r²SCAN+rVV10 with HSE06 band edges run on ordered Cd0.5Zn0.5Te (space group I-42d, no. 122), interstitial hydrogen atom, at the defect's most favorable μ limit finished: charge-state +1 formation energy (EF at the VB maximum) = 1.17 eV, charge-state -1 formation energy (EF at the VB maximum) = 3.18 eV